Calculations on a Ga atom (neighbours O at 1.87, 1.91 and 1.96 Å; nearest metal Ga at 2.89 Å; 1.64 Å from the defect) with the most spin in its sphere at an O vacancy with one H 2.4 Å away (charge 0; as H on metal; the missing O was bonded to 3 In and 1 Ga; the metals nearest to the vacant site are Ga at 1.6 Å, In at 2.3 Å, In at 2.5 Å, In at 3.6 Å and Ga at 3.8 Å) in non-crystalline In–Ga–Zn oxide with [In]:[Ga]:[Zn] = 3:1:1 with LAK on r²SCAN geometries (remark: a learned potential made the glass; it may ionize in a larger cell; this form is never the stable one in HSE06) yield a s-projected atomic spin population (PAW sphere) of 0.180 electrons, a p-orbital spin population in the atom's PAW sphere of 0.090 electrons and a local d spin magnetization in the PAW sphere of 0.005 electrons.

Calculations on an In atom (neighbours O at 2.12, 2.13, 2.17, 2.17, 2.19 and 2.61 Å; nearest metal Ga at 3.04 Å; 4.5 Å from the defect) at an O vacancy with one H 2.0 Å away (charge 0; as H on metal; the missing O was bonded to 1 In, 1 Ga and 1 Zn; the metals nearest to the vacant site are Ga at 1.7 Å, In at 2.3 Å, Zn at 2.6 Å, Zn at 2.9 Å and Ga at 3.4 Å) in non-crystalline In–Ga–Zn oxide with [In]:[Ga]:[Zn] = 2:1:1 with HSE06 on r²SCAN geometries (remark: a learned potential made the glass; this form is never the stable one in HSE06) yield a s-projected atomic spin population (PAW sphere) of 0.001 electrons, a p-orbital spin population in the atom's PAW sphere of 0.000 electrons and a local d spin magnetization in the PAW sphere of 0.000 electrons.

Calculations on a Ga atom (neighbours O at 1.85, 1.87 and 1.89 Å; nearest metal Zn at 2.87 Å; 1.76 Å from the defect) with the most spin in its sphere at an O vacancy with one H 2.5 Å away (charge 0; as H on metal; the missing O was bonded to 1 In, 1 Ga and 2 Zn; the metals nearest to the vacant site are Ga at 1.8 Å, Zn at 2.1 Å, In at 2.4 Å, Zn at 2.5 Å and Ga at 3.3 Å) in non-crystalline In–Ga–Zn oxide with [In]:[Ga]:[Zn] = 1:1:4 with DFT-r2SCAN (remark: a learned potential made the glass; this form is never the stable one in HSE06) yield a s-projected atomic spin population (PAW sphere) of 0.090 electrons, a p-orbital spin population in the atom's PAW sphere of 0.105 electrons and a local d spin magnetization in the PAW sphere of 0.008 electrons.

Calculations on an O atom (neighbours Zn at 1.90 Å (which has 3 O), Zn at 2.00 Å (4 O), In at 2.05 Å (4 O); 2.77 Å from the defect) at an O vacancy with one H 2.7 Å away (charge 0; as H on metal; the missing O was bonded to 1 In and 3 Zn; the metals nearest to the vacant site are Zn at 1.9 Å, Zn at 2.0 Å, In at 2.2 Å, Zn at 2.2 Å and Zn at 3.1 Å) in non-crystalline In–Ga–Zn oxide with [In]:[Ga]:[Zn] = 5:1:6 with DFT-r2SCAN (remark: a learned potential made the glass; it may ionize in a larger cell; this form is never the stable one in HSE06) yield a s-projected atomic spin population (PAW sphere) of 0.006 electrons and a p-orbital spin population in the atom's PAW sphere of 0.017 electrons.

With DFT-r2SCAN, we obtain for a Ga atom (neighbours O at 1.88, 1.88 and 1.91 Å; H at 2.15 Å; nearest metal Zn at 2.86 Å; 1.57 Å from the defect) with the most spin in its sphere at an O vacancy holding one H (charge 0; as H on metal; the missing O was bonded to 1 Ga and 2 Zn; nearest metals Ga at 1.6 Å, Zn at 1.9 Å, Zn at 1.9 Å, Zn at 2.9 Å and Ga at 3.2 Å) in amorphous gallium zinc oxide with an atomic Ga:Zn ratio of 1:5 (remark: a learned potential made the glass; it may ionize in a larger cell; this form is never the stable one in HSE06) a s-projected atomic spin population (PAW sphere) of 0.089 electrons, a p-orbital spin population in the atom's PAW sphere of 0.074 electrons and a local d spin magnetization in the PAW sphere of 0.005 electrons.

With HSE06 on r²SCAN geometries, we obtain for an In atom (neighbours O at 1.98, 2.03, 2.09 and 2.12 Å; nearest metal In at 3.22 Å; 5.45 Å from the defect) at an O vacancy (charge +1; the missing O was bonded to 2 In and 1 Zn; nearest metals In at 2.1 Å, Zn at 2.4 Å, Zn at 2.8 Å, Zn at 3.7 Å and Ga at 4.0 Å) in low-density non-crystalline InGaZnO4 (mass density 4.75 g/cm³) (remark: a learned potential made the glass; this form is never the stable one in HSE06) a s-projected atomic spin population (PAW sphere) of 0.001 electrons, a p-orbital spin population in the atom's PAW sphere of 0.001 electrons and a local d spin magnetization in the PAW sphere of 0.001 electrons.

With DFT-r2SCAN, we obtain for a Ga atom (neighbours O at 1.86, 1.88 and 2.01 Å; nearest metal Zn at 2.61 Å; 2.84 Å from the defect) with the most spin in its sphere at an O vacancy holding one H (charge 0; as H on metal; the missing O was bonded to 1 In and 2 Ga; nearest metals Ga at 1.7 Å, In at 2.2 Å, Ga at 2.8 Å, Ga at 2.8 Å and Ga at 3.3 Å) in non-crystalline In–Ga–Zn oxide with [In]:[Ga]:[Zn] = 1:3:2 (remark: a learned potential made the glass; this form is never the stable one in HSE06) a s-projected atomic spin population (PAW sphere) of 0.178 electrons, a p-orbital spin population in the atom's PAW sphere of 0.122 electrons and a local d spin magnetization in the PAW sphere of 0.001 electrons.

Calculations on an In atom (neighbours O at 2.03, 2.12, 2.20, 2.22 and 2.25 Å; nearest metal Zn at 3.14 Å; 2.03 Å from the defect) at an O vacancy with one H 2.4 Å away (charge 0; as H on metal; the missing O was bonded to 2 In, 1 Ga and 1 Zn; the metals nearest to the vacant site are In at 2.0 Å, In at 2.0 Å, In at 2.6 Å, In at 3.3 Å and Ga at 3.5 Å) in non-crystalline In–Ga–Zn oxide with [In]:[Ga]:[Zn] = 5:1:3 with DFT-r2SCAN (remark: a learned potential made the glass; the structure isn't a minimum in HSE06; it may ionize in a larger cell; this form is never the stable one in HSE06) yield a s-projected atomic spin population (PAW sphere) of 0.031 electrons, a p-orbital spin population in the atom's PAW sphere of 0.025 electrons and a local d spin magnetization in the PAW sphere of 0.009 electrons.

With HSE06 on r²SCAN geometries, we obtain for an O atom (neighbours Ga at 1.86 Å (which has 4 O), Ga at 1.98 Å (4 O), In at 2.14 Å (6 O); 3.08 Å from the defect) at an O vacancy holding one H (charge 0; as H on metal; the missing O was bonded to 1 In and 2 Ga; nearest metals Ga at 1.7 Å, Ga at 1.9 Å, Ga at 3.0 Å, Ga at 3.2 Å and In at 3.3 Å) in amorphous indium gallium oxide with an atomic In:Ga ratio of 1:2 (remark: a learned potential made the glass; it may ionize in a larger cell; this form is never the stable one in HSE06) a s-projected atomic spin population (PAW sphere) of 0.010 electrons and a p-orbital spin population in the atom's PAW sphere of 0.071 electrons.

With HSE06 on r²SCAN geometries, we obtain for an In atom (neighbours O at 2.06, 2.07, 2.12, 2.16 and 2.17 Å; nearest metal In at 3.14 Å; 4.66 Å from the defect) at an O vacancy holding one H (charge 0; as H on metal; the missing O was bonded to 3 In and 1 Ga; nearest metals Ga at 1.8 Å, In at 2.3 Å, In at 2.5 Å, In at 2.8 Å and In at 3.5 Å) in non-crystalline In–Ga–Zn oxide with [In]:[Ga]:[Zn] = 10:1:1 (remark: a learned potential made the glass; it may ionize in a larger cell; this form is never the stable one in HSE06) a s-projected atomic spin population (PAW sphere) of 0.004 electrons, a p-orbital spin population in the atom's PAW sphere of 0.003 electrons and a local d spin magnetization in the PAW sphere of 0.001 electrons.

Calculations on a Zn atom (neighbours O at 1.88, 1.88 and 1.91 Å; nearest metal Ga at 2.75 Å; 1.91 Å from the defect) at an O vacancy (charge +1; the missing O was bonded to 2 Ga and 1 Zn; nearest metals Ga at 1.8 Å, Zn at 1.9 Å, Ga at 2.2 Å, Ga at 2.7 Å and Zn at 3.3 Å) in amorphous gallium zinc oxide with an atomic Ga:Zn ratio of 2:1 with HSE06 on r²SCAN geometries (remark: a learned potential made the glass; this form is never the stable one in HSE06) yield a s-projected atomic spin population (PAW sphere) of 0.012 electrons, a p-orbital spin population in the atom's PAW sphere of 0.033 electrons and a local d spin magnetization in the PAW sphere of 0.021 electrons.

Calculations on a Zn atom (neighbours O at 1.95, 1.96 and 1.96 Å; nearest metal Ga at 2.89 Å; 1.72 Å from the defect) at an O vacancy with one H 3.6 Å away (charge 0; as H on metal; the missing O was bonded to 3 In and 1 Ga; the metals nearest to the vacant site are Zn at 1.7 Å, Ga at 1.8 Å, In at 2.5 Å, Zn at 2.9 Å and Zn at 3.5 Å) in non-crystalline In–Ga–Zn oxide with [In]:[Ga]:[Zn] = 3:1:2 with LAK on r²SCAN geometries (remark: a learned potential made the glass; this form is never the stable one in HSE06) yield a s-projected atomic spin population (PAW sphere) of 0.035 electrons, a p-orbital spin population in the atom's PAW sphere of 0.042 electrons and a local d spin magnetization in the PAW sphere of 0.009 electrons.

Calculations on an In atom (neighbours O at 2.09, 2.11, 2.12 and 2.22 Å; nearest metal Zn at 2.99 Å; 1.99 Å from the defect) with the most spin in its sphere at an O vacancy with one H 2.0 Å away (charge 0; as H on metal; the missing O was bonded to 2 In and 2 Zn; the metals nearest to the vacant site are Zn at 1.9 Å, In at 2.0 Å, In at 2.2 Å, Zn at 3.0 Å and Zn at 3.3 Å) in amorphous indium zinc oxide with an atomic In:Zn ratio of 1:2 with DFT-r2SCAN (remark: a learned potential made the glass; it may ionize in a larger cell; this form is never the stable one in HSE06) yield a s-projected atomic spin population (PAW sphere) of 0.047 electrons, a p-orbital spin population in the atom's PAW sphere of 0.055 electrons and a local d spin magnetization in the PAW sphere of 0.010 electrons.

Calculations on a Ga atom (neighbours O at 1.84, 1.86 and 1.96 Å; H at 1.55 Å; nearest metal Ga at 3.12 Å; 1.55 Å from the defect) at an O vacancy holding one H (charge 0; as H on metal; the missing O was bonded to 2 Ga and 1 Zn; nearest metals Ga at 1.8 Å, Ga at 1.8 Å, Ga at 3.5 Å, Zn at 3.6 Å and Zn at 3.6 Å) in amorphous gallium zinc oxide with an atomic Ga:Zn ratio of 1:1 with DFT-r2SCAN (remark: a learned potential made the glass; this form is never the stable one in HSE06) yield a s-projected atomic spin population (PAW sphere) of 0.008 electrons, a p-orbital spin population in the atom's PAW sphere of 0.015 electrons and a local d spin magnetization in the PAW sphere of 0.011 electrons.

Calculations on an O atom (neighbours Zn at 1.96 Å (which has 4 O), In at 2.11 Å (5 O), In at 2.20 Å (4 O), In at 2.27 Å (6 O); 2.42 Å from the defect) at an O vacancy with one H 2.6 Å away (charge 0; as H on metal; the missing O was bonded to 3 In; the metals nearest to the vacant site are In at 2.0 Å, In at 2.1 Å, In at 2.3 Å, Zn at 3.3 Å and Zn at 3.3 Å) in amorphous indium zinc oxide with an atomic In:Zn ratio of 5:1 with LAK on r²SCAN geometries (remark: a learned potential made the glass; it may ionize in a larger cell; this form is never the stable one in HSE06) yield a s-projected atomic spin population (PAW sphere) of 0.010 electrons and a p-orbital spin population in the atom's PAW sphere of 0.072 electrons.

With LAK on r²SCAN geometries, we obtain for a Zn atom (neighbours O at 1.93, 1.96 and 2.07 Å; nearest metal Zn at 3.00 Å; 1.74 Å from the defect) at an O vacancy with one H 2.9 Å away (charge 0; as H on metal; the missing O was bonded to 1 Ga and 3 Zn; the metals nearest to the vacant site are Zn at 1.7 Å, Zn at 1.9 Å, Ga at 3.4 Å, Zn at 3.4 Å and Ga at 3.6 Å) in amorphous Ga-Zn oxide (Ga:Zn = 1:2) (remark: a learned potential made the glass; this form is never the stable one in HSE06) a s-projected atomic spin population (PAW sphere) of 0.063 electrons, a p-orbital spin population in the atom's PAW sphere of 0.044 electrons and a local d spin magnetization in the PAW sphere of 0.006 electrons.

With LAK on r²SCAN geometries, we obtain for a Ga atom (neighbours O at 1.84, 1.84 and 1.87 Å; nearest metal Ga at 2.69 Å; 3.18 Å from the defect) with the most spin in its sphere at an O vacancy holding one H (charge 0; as H on metal; the missing O was bonded to 3 Ga; nearest metals Ga at 1.5 Å, Ga at 2.9 Å, Ga at 3.1 Å, Ga at 3.2 Å and Ga at 3.3 Å) in amorphous Ga-Zn oxide (Ga:Zn = 5:1) (remark: a learned potential made the glass; this form is never the stable one in HSE06) a s-projected atomic spin population (PAW sphere) of 0.085 electrons, a p-orbital spin population in the atom's PAW sphere of 0.102 electrons and a local d spin magnetization in the PAW sphere of 0.018 electrons.

With LAK on r²SCAN geometries, we obtain for an In atom (neighbours O at 2.05, 2.22, 2.29, 2.36, 2.42 and 2.51 Å; nearest metal Zn at 3.04 Å; 2.57 Å from the defect) with the most spin in its sphere at an O vacancy holding one H (charge 0; as H on metal; the missing O was bonded to 4 In; nearest metals In at 2.1 Å, In at 2.1 Å, In at 2.1 Å, In at 2.6 Å and In at 2.9 Å) in amorphous In-Ga-Zn oxide (In:Ga:Zn = 3:2:1) (remark: a learned potential made the glass; it may ionize in a larger cell; this form is never the stable one in HSE06) a s-projected atomic spin population (PAW sphere) of 0.095 electrons, a p-orbital spin population in the atom's PAW sphere of 0.060 electrons and a local d spin magnetization in the PAW sphere of 0.006 electrons.

Calculations on a Ga atom (neighbours O at 1.78, 1.93 and 2.11 Å; nearest metal Ga at 2.99 Å; 2.85 Å from the defect) with the most spin in its sphere at an O vacancy holding one H (charge 0; as H on metal; the missing O was bonded to 1 In and 2 Ga; nearest metals Ga at 1.7 Å, In at 2.2 Å, Ga at 2.9 Å, Ga at 3.2 Å and Ga at 3.6 Å) in non-crystalline In–Ga–Zn oxide with [In]:[Ga]:[Zn] = 1:4:1 with HSE06 on r²SCAN geometries (remark: a learned potential made the glass; it may ionize in a larger cell; this form is never the stable one in HSE06) yield a s-projected atomic spin population (PAW sphere) of 0.169 electrons, a p-orbital spin population in the atom's PAW sphere of 0.083 electrons and a local d spin magnetization in the PAW sphere of 0.015 electrons.

Calculations on an H atom (neighbours Ga at 1.68 Å (which has 4 O), Ga at 1.89 Å (4 O); nearest O at 2.56 and 2.60 Å) at an O vacancy holding one H (charge 0; as H on metal; the missing O was bonded to 2 In and 1 Ga; nearest metals Ga at 1.6 Å, In at 1.7 Å, Ga at 3.3 Å, In at 3.4 Å and Zn at 3.5 Å) in non-crystalline In–Ga–Zn oxide with [In]:[Ga]:[Zn] = 2:1:2 with LAK on r²SCAN geometries (remark: a learned potential made the glass; it may ionize in a larger cell; this form is never the stable one in HSE06) yield a s-projected atomic spin population (PAW sphere) of 0.023 electrons.

Calculations on an O atom (neighbours Zn at 1.93 Å (which has 3 O), Zn at 1.93 Å (4 O), Zn at 1.99 Å (4 O), Zn at 2.17 Å (4 O); 3.57 Å from the defect) at an O vacancy holding one H (charge 0; as H on metal; the missing O was bonded to 1 In and 2 Zn; nearest metals Zn at 1.6 Å, In at 2.1 Å, Zn at 2.3 Å, In at 2.9 Å and Zn at 3.4 Å) in amorphous indium zinc oxide with an atomic In:Zn ratio of 1:1 with DFT-r2SCAN (remark: a learned potential made the glass; this form is never the stable one in HSE06) yield a s-projected atomic spin population (PAW sphere) of 0.004 electrons and a p-orbital spin population in the atom's PAW sphere of 0.075 electrons.

With LAK on r²SCAN geometries, we obtain for a Ga atom (neighbours O at 1.85, 1.85, 1.85 and 1.90 Å; nearest metal In at 2.95 Å; 2.27 Å from the defect) at an O vacancy with one H 3.9 Å away (charge 0; as H on metal; the missing O was bonded to 1 In and 2 Ga; the metals nearest to the vacant site are Ga at 1.8 Å, In at 1.8 Å, Ga at 2.3 Å, In at 3.3 Å and Ga at 3.5 Å) in amorphous indium gallium oxide with an atomic In:Ga ratio of 1:5 (remark: a learned potential made the glass; this form is never the stable one in HSE06) a s-projected atomic spin population (PAW sphere) of -0.002 electrons, a p-orbital spin population in the atom's PAW sphere of -0.002 electrons and a local d spin magnetization in the PAW sphere of 0.003 electrons.

With HSE06 on r²SCAN geometries, we obtain for an O atom (neighbours Ga at 1.85 Å (which has 3 O), Zn at 1.90 Å (4 O), In at 2.05 Å (5 O); 3.2 Å from the defect) at an O vacancy holding one H (charge 0; as H on metal; the missing O was bonded to 2 Ga and 1 Zn; nearest metals Zn at 1.7 Å, Ga at 1.9 Å, Ga at 1.9 Å, Ga at 3.1 Å and Zn at 3.3 Å) in non-crystalline In–Ga–Zn oxide with [In]:[Ga]:[Zn] = 1:2:1 (remark: a learned potential made the glass; it may ionize in a larger cell; this form is never the stable one in HSE06) a s-projected atomic spin population (PAW sphere) of 0.010 electrons and a p-orbital spin population in the atom's PAW sphere of 0.050 electrons.

Calculations on an O atom (neighbours Zn at 1.92 Å (which has 3 O), In at 2.14 Å (6 O), In at 2.16 Å (4 O), Zn at 2.16 Å (4 O); 2.55 Å from the defect) at an O vacancy with one H 2.6 Å away (charge 0; as H on metal; the missing O was bonded to 3 In and 1 Zn; the metals nearest to the vacant site are In at 1.8 Å, Zn at 1.9 Å, In at 2.2 Å, In at 2.7 Å and In at 3.4 Å) in amorphous In-Zn oxide (In:Zn = 2:1) with LAK on r²SCAN geometries (remark: a learned potential made the glass; the structure isn't a minimum in HSE06; it may ionize in a larger cell; this form is never the stable one in HSE06) yield a s-projected atomic spin population (PAW sphere) of 0.005 electrons and a p-orbital spin population in the atom's PAW sphere of 0.051 electrons.